* orthorhombic ScInS$_3$ [Cmc2$_1$]: r2SCAN+rVV10 lattice contribution to the thermal conductivity along b at room temperature (Boltzmann transport, r2SCAN meta-GGA) 1.36 W/m·K, phonon mean free path at which the normalized cumulative κ$_L$ reaches 0.5 (BTE with r2SCAN, T = 300 K) 50.5 nm, average lattice thermal conductivity κ$_L$ at room temperature without isotope scattering (Boltzmann transport equation, r2SCAN) 4.93 W/m·K, 4ph scattering rate Γ$_{4ph}$ normalised by the total rate for heat-carrying modes at room temperature (BTE with r2SCAN force constants) 13.9 %